Calculated properties

4H-SiC (P63mc) with a substitutional Ge concentration of 1.3×10²¹/cm³ (2.78% of Si lattice sites), periodically repeated neutral dopants, h site coordinated by 4 C, r2SCAN lattice constants of the pristine host, site symmetry 3m, no SOC | HSE06 on r2SCAN geometries (remark: not checked against measurements; another form is close in energy, and other methods may prefer it) | doping-induced valence band edge shift (aligned at the host cores) 0.009 eV | fraction of spectral weight preserved at the valence band edge 99 % | Ge contribution to the valence band maximum 1.2 % | change in CBM energy due to doping, with the host atom cores as reference 0.023 eV | spectral weight retained by the conduction band edge 99 % | Ge contribution to the conduction band minimum 1.4 %
elementary step CH2CH* + O* → C2H2* + OH* on Ru(0001) | rev-vdW-DF2 (remark: not checked against measurements) | reaction energy for separately adsorbed reactants and products 0.18 eV
CH2NH2* dissociation to CH2NH* + H* at the (111) surface of rhodium | RPBE//rev-vdW-DF2 | transition-state energy relative to the adsorbed reactant 1.41 eV
H2O(a) + O(a) → 2 OH(a) step at the TaSi2(10-12) surface terminated by Si atoms | rev-vdW-DF2 (remark: this method missed its lab check; the surface itself rearranges) | activation barrier from reactants adsorbed at infinite separation 0.13 eV
gas-phase oxidative addition WCp2 + Si2H6 → W(SiH3)2Cp2 | ωB97X-D3(BJ) | reaction entropy change ΔS at 298 K and a pressure of 1 bar -197.2 J/(mol K) | zero-point energy difference (products minus reactants) 19.1 kJ/mol
amorphous mixed oxide of indium, gallium and zinc in the atomic proportions 3:1:2, O atom (bonded to 3 In and 1 Zn; 2.57 Å from the defect) at interstitial H (charge +1; as a hydroxyl; nearest metals In at 2.6 Å, In at 2.6 Å, In at 2.7 Å, Ga at 2.8 Å and Ga at 2.9 Å) | DFT (r2SCAN) (remark: not checked against measurements; a learned potential made the glass; without the cell's charged background, about 0.2 eV higher per unit of positive charge; with the core hole its sign may differ) | initial-state O 1s binding energy relative to the average for oxygen in the defect-free film 0.38 eV | initial-state O 1s core-level shift (CLS) from the same atom's binding energy in the pristine structure 0.19 eV
free-standing (10-11) film of 4 cation layers cut from hexagonal (P-3m1) La2O3, orientation given in the axes of a 3.9 × 3.9 × 6.1 Å cell, both faces clean | one-shot HSE06 on r2SCAN+rVV10 orbitals and geometries (remark: not checked against measurements; the k-mesh can miss a band edge) | two-surface average ionization energy (IE) 3.11 eV | electron affinity averaged over both surfaces 0.86 eV | calculated bandgap energy (counting any surface states) 2.24 eV
SiO2 (amorphous, Si-CH3 coverage 4.1 nm⁻²), etch step (*O)3Si(CH3) + HF(g) + HF(g) → (*O)2SiF(CH3) + *OH + HF(g) (HF breaking the Si-O back bond, with a second HF as the proton's relay), initial coordination shell of the reacting Si: 3 O at 1.61, 1.64 and 1.66 Å plus 1 C at 1.84 Å, scissile bond 1.66 Å, supercell area 1.45 nm² | HSE06-D3(BJ)//r2SCAN+rVV10 with a CCSD(T) cluster correction (remark: r2SCAN+rVV10 missed its lab check on barriers; may include the release of crowding strain; one patch of a glass that a learned potential made; one site of one small amorphous model) | ΔE‡ relative to the adsorbed reactants 1.28 eV | transition-state energy relative to the separated reactants 0.49 eV | activation energy of the reverse reaction starting from the adsorbed products 2.35 eV
oxygen vacancy in amorphous In–Zn–O (In:Zn = 1:5), sample #1, 150 atoms | r2SCAN + transition-state theory (remark: a learned potential made the glass; not checked against measurements; corrected for the glass's own relaxation) | log10 D (cm²/s) at 100 °C, EF at the CBM, with trapping in charge state 0 -14.7 | log10 D (cm²/s) at 200 °C, EF at the CBM, with trapping in charge state 0 -11.7 | log10 D (cm²/s) at 300 °C, EF at the CBM, with trapping in charge state 0 -9.7 | log10 D (cm²/s) at 400 °C, EF at the CBM, with trapping in charge state 0 -8.4
RhAl film growth from [Rh(acac)3]–AlCl3–H2 thermal ALD cycles on RhAl(110) terminated by both aluminum and rhodium, doses: 10 Pa for 2 s then 100 Pa for 10 s then 100 Pa for 10 s, with 5 s purges, acac: acetylacetonate | a mean-field microkinetic model on optB88-vdW//rev-vdW-DF2 (worse than guessing on published processes) (remark: this model missed its lab check; the model has no sink for the precursor's carbon, so any that stays limits growth; no growth of RhAl, with solid Al2O3 favoured; that may be false, as this functional puts deposition too far uphill) | net growth per cycle (GPC) of Al at 100 °C 0.00 atoms/nm² | net growth per cycle (GPC) of Rh at 100 °C 0.00 atoms/nm² | net growth per cycle (GPC) of Al at 200 °C 0.00 atoms/nm² | net growth per cycle (GPC) of Rh at 200 °C 0.00 atoms/nm² | net growth per cycle (GPC) of Al at 300 °C 0.00 atoms/nm² | net growth per cycle (GPC) of Rh at 300 °C 0.00 atoms/nm²
CoSi2 in Fm-3m, no. 225, free-standing 3.01 nm thick (110) film, 16 ML, T = 300 K, I ∥ [1-10], atomic-sphere projection | DFT (r2SCAN) | relative contribution of atomic layer 1 from the top (cobalt and silicon) to the ballistic conductance 7.8 % | relative contribution of atomic layer 2 from the top (cobalt and silicon) to the ballistic conductance 5.3 % | relative contribution of atomic layer 3 from the top (cobalt and silicon) to the ballistic conductance 5.5 % | relative contribution of atomic layer 4 from the top (cobalt and silicon) to the ballistic conductance 6.2 % | relative contribution of atomic layer 5 from the top (cobalt and silicon) to the ballistic conductance 6.1 % | relative contribution of atomic layer 6 from the top (cobalt and silicon) to the ballistic conductance 6.2 %
ordered Mg0.75Hg0.25 in P6_3/mmc, no. 194, relaxed using the r2SCAN functional | LAK + Boltzmann transport with a constant relaxation time (remark: the same calculation in r2SCAN missed its lab check on Hall coefficients for a constant mean free path; a component's sign depends on the scattering that is assumed) | ordinary Hall coefficient for B ∥ a and ωcτ ≪ 1 at 295 K (RH < 0 for electrons) -4.63 ×10⁻¹⁰ m³/C | ordinary weak-field Hall coefficient at 295 K with the field along the c axis (negative for electron-like carriers) 2.02 ×10⁻¹⁰ m³/C | low-field ordinary Hall constant at 295 K, averaged over field directions (positive if hole-like) -2.41 ×10⁻¹⁰ m³/C
clean Si(001)-2×1 (4-dimer supercell), reaction Si2H6(g) → Si2H5* + H* (dissociative adsorption) at the two atoms of one dimer (bare Si and bare Si), periodic surface cell, 1.18 nm² | r2SCAN+rVV10 | ZPE correction to the activation barrier, relative to the adsorbed state -0.03 eV | zero-point correction to ETS, with the separated reactants as the zero of energy 0.00 eV | zero-point vibrational contribution to ΔE_ads in the pre-reaction state 0.03 eV | zero-point energy correction to the reaction energy from the separated reactants to the product 0.04 eV
amorphous InGaZnO4 (cooled at 3 K/ps), Ga atom (bonded to 4 O; 3.55 Å from the defect) at an O vacancy holding one H (charge -1; as H on metal; the missing O was bonded to 3 In; nearest metals In at 1.6 Å, In at 2.1 Å, In at 2.2 Å, Ga at 2.9 Å and Ga at 3.5 Å) | DFT (r2SCAN) (remark: not checked against measurements; a learned potential made the glass; metals trap two of the electrons, and in HSE06 such forms are almost never as stable as charge +1; without the cell's charged background, about 0.2 eV higher per unit of positive charge; with the core hole its sign may differ) | initial-state Ga 1s binding energy relative to the average for gallium in the defect-free film -0.29 eV | initial-state Ga 1s core-level shift (CLS) from the same atom's binding energy in the pristine structure 0.11 eV
interstitial O in amorphous In-Zn-O with an In/Zn atomic ratio of 1/3, charge -2, as an oxide ion, with O bonded to Zn at 2.04 Å, Zn at 2.04 Å, In at 2.16 Å, In at 2.39 Å | DFT (r2SCAN) (remark: a learned potential made the glass) | harmonic wavenumber of the highest localised defect vibration (host immobilised) 514 cm-1 | net charge on that O (Bader partitioning) -1.30 e
a free-standing (001) film of 6 cation layers cut from polar orthorhombic (Pca21) ZrO2, polar axis c, with 1 H2O taken up on each face per 27 Å² cell, faces named by its polarization as cut | HSE06 on r2SCAN+rVV10 geometries (remark: the same calculation in r2SCAN+rVV10 missed its lab check; the film left that phase as it relaxed, and what it became depends on the search; rough, as the bare film leaves this phase) | ΔE_ads per H2O vs. the bare slab (exothermic if negative) -1.711 eV
Ge(111), with one H on each top Ge atom, etch step (*Ge)3GeH + HF(g) + H2O(g) → (*Ge)2GeHF + *GeH + H2O(g) (HF breaking the Ge-Ge back bond, with H2O as the proton's relay), 1.25 nm² cell | r2SCAN+rVV10 | Ge-F distance at the transition state (a bond that the reaction forms) 2.74 Å | O-H distance at the transition state (a bond that the reaction forms) 1.04 Å | Ge-H distance at the transition state (a bond that the reaction forms) 1.82 Å | scissile F–H bond length in the transition structure 1.40 Å | scissile O–H bond length in the transition structure 1.63 Å | TS bond distance of the Ge–Ge bond cleaved in the reaction 2.77 Å
h-BN in P63/mmc, Zn on B's site | r2SCAN+rVV10 | nearest-neighbour Zn–N distance, charge state 0 1.85 Å | off-centre displacement of the Zn atom at charge 0 1.16 Å | nearest-neighbour Zn–N distance, charge state -1 1.84 Å | off-centre displacement of the Zn atom at charge -1 1.17 Å
intermediate complex in the gas-phase oxidative addition reaction of IrCl3 with H2 yielding IrH2Cl3, total spin 1, having the pre-existing bonds as well as the new ones | PBE0-D3(BJ)//ωB97X-D3(BJ) (remark: not checked against measurements; strong spin-orbit coupling is left out) | enthalpy relative to the separated reactants at 298 K -71.7 kJ/mol
NF3 adsorbed at the a-Si3N4 surface with 4.3 nm⁻² NH2 and 4.3 nm⁻² NH, 0.86 intact molecules per nm² | r2SCAN+rVV10 (remark: not checked against measurements; one small patch, and a learned potential made the glass; the surface is metastable, as it has a lower form; at best metastable, as a reacted form is lower in r2SCAN+rVV10) | adsorption energy, defined as E(adsorbate/surface) − E(surface) − E(free adsorbate) -0.30 eV
zinc blende Ga0.75Sc0.25N with O on 12.5% of the anion sites and compensating vacancies on 4.17% of the cation sites, relaxed lattice parameters and positions (zero stress), one Ga34Sc12N42O6 SQS, no configurational averaging | DFT-PBEsol (remark: the same calculation in HSE06 missed its lab check) | calculated bandgap energy (counting any defect levels) 1.38 eV
bare (111)-oriented gold surface, ordered monolayer of the thiol C11H25NS (R-SH → RS* + ½ H2, R = 11-aminoundecyl), grafting density 5.49 molecules/nm², 2 per simulation cell | r2SCAN+rVV10 on rev-vdW-DF2 geometries (remark: not checked against measurements; without the metal adatoms that real thiolates bind; without the herringbone reconstruction) | energy of reaction per attached molecule starting from the unfunctionalised substrate and the gas (negative if downhill) -1.49 eV
amorphous In-Ga-Zn oxide (In:Ga:Zn = 1:4:1), O atom (neighbours Ga at 1.84 Å (which has 4 O), Ga at 1.90 Å (5 O), Ga at 1.91 Å (3 O); 2.96 Å from the defect) at an O vacancy (charge 0; the missing O was bonded to 1 In and 2 Ga; nearest metals Ga at 1.3 Å, Ga at 1.7 Å, In at 2.5 Å, Ga at 3.1 Å and Ga at 3.4 Å) | LAK on r2SCAN geometries (remark: such values missed their lab check; a learned potential made the glass; the sign means little, as η is near 1) | NQCC C_Q for ¹⁷O 5.01 MHz | asymmetry ηQ of the quadrupole coupling tensor 0.91
one Rh atom on free-standing monolayer h-BN with a four-atom hole (one N and its three neighbours) whose 6 rim atoms each carry one H, where it lands | r2SCAN+rVV10 (remark: this method missed its lab check) | perpendicular distance from the mid-plane of the sheet 1.84 Å
SiHCl2 adsorbate on the silicon-terminated (111) face of TiSi2 in the C54 structure | rev-vdW-DF2 | d_min(Si–Ti), adsorbate Si to surface Ti 2.63 Å | longest Cl-Si bond length in the adsorbate 2.14 Å | Si–H bond distance in the adsorbate 1.50 Å
gaseous MoBr2(CO), name: dibromo(carbonyl)molybdenum | B2GP-PLYP-D3(BJ)//ωB97X-D3(BJ) | ΔE_elec(triplet − quintet) 0.00 eV
Al(CH3CH(CH2)CH3)2(N(CH3)2) adsorbed on Al-terminated γ-TiAl(110) | RPBE//rev-vdW-DF2 (remark: the same calculation in rev-vdW-DF2 missed its lab check) | energy of adsorption (negative = exothermic) -0.24 eV | formation energy (reference phases: Al(s), CH4(g), NH3(g), H2(g)) 8.24 eV
Lu-doped, O-deficient anatase TiO2 (2 Lu_Ti + 1 V_O in 16 f.u.), stress-free P1 cell, most stable atomic arrangement found, axes from the ideal anatase lattice (a ≤ b), evaluated for a single domain at 0 K with strain clamped | DFT-PBEsol (remark: the same calculation in r2SCAN+rVV10 missed its lab check; functionals disagree on whether it's polar; the cell is polar, so this may be a frozen ferroelectric's response) | mean static relative permittivity 48.9 | static dielectric constant along a 69.1 | static εr along b 53.1 | static εr along c 24.6
an O vacancy in a stack of monoclinic HfO2(010) between TiN(001) electrodes with 3.7 more O per nm², 6.7 Å from the electrode's outer plane at interface 1, in the monoclinic HfO2, at a site bonded to 3 Hf, 9.4×10¹³ per cm² | hybrid DFT (HSE06) (remark: one site in one model; includes a wider rearrangement of the stack; a lone defect's would differ; not checked against measurements) | formation energy with the electron reservoir at the electrode Fermi level and O2 molecules as the atomic reservoir 5.69 eV | scavenging reaction energy, this site's O to an inner N site of the electrode with the N pushed interface-ward or into the interface, negative if favorable 6.71 eV | gettering energy of this site's O at pre-existing N vacancies in the electrode (negative = favorable) 1.88 eV | segregation energy of this site's O to the nearer interface (negative = segregation favored) 3.53 eV
monoclinic HfO2 in P21/c, F on O's site, on the O site with 3 Hf neighbours at a mean 2.08 Å, net spin 1 μB at charge 0 and 0 μB at charge -1 | HISS (remark: a lower electronic state was found; the host also self-traps holes; such values missed their lab check) | luminescence band width at 0 K for capture of a hole by the defect with charge -1 0.50 eV
electron-impact polar dissociation of PS gas to S⁻ + P⁺ | CCSD(T)//ωB97X-D3(BJ) (remark: not checked against measurements) | thermochemical reaction threshold ΔE(0 K) 12.79 eV
freestanding Hf0.5Zr0.5O2 membrane with (100) faces and 6 cation layers, derived from the polar oIII polymorph (Pca2_1), polarized along c, alternating planes of hafnium and zirconium, 2 oxygen per 26 Å² of each face exchanged for 2 fluorine apiece | r2SCAN+rVV10 (remark: not checked against measurements) | surface formation energy (mean of both faces, relative to the crystal and free HF and H2O at 0 K) -1.09 J/m2 | formation energy relative to bulk monoclinic P21/c and gas-phase HF and H2O at 0 K -250.3 meV per cation | bulk energy difference ΔE, parent phase minus monoclinic (P21/c) phase 38.7 meV per cation | substitution energy per O replaced with 2 F, relative to the clean slab, with HF as reactant and H2O as by-product (negative if exothermic) -2.358 eV | vacuum level difference between the polar faces (positive minus negative) -0.11 eV | ionisation energy change ΔIE from the bare film (bulk band-edge reference, two-face average) 1.53 eV